Simulation summary

Compound, Symmetry, Method, Lowest optical phonon at the zone centre (negative if imaginary) [cm⁻¹]
V7Ru5, #65, PBEsol, 138.1